Simulation summary

- antifluorite Rb2Se (Fm-3m): G0W0@r²SCAN theoretical excess of the least direct gap over the band gap by G0W0, before the exciton 0.31 eV
- triclinic BaSiB2O6 (P1): G0W0@r²SCAN theoretical excess of the least direct gap over the band gap by G0W0, before the exciton 0.10 eV
- orthorhombic LiAlSeBr2 (C222): G0W0@r²SCAN theoretical excess of the least direct gap over the band gap by G0W0, before the exciton 0.07 eV
- PbFCl-type BaHCl: G0W0@r²SCAN theoretical excess of the least direct gap over the band gap by G0W0, before the exciton 0.00 eV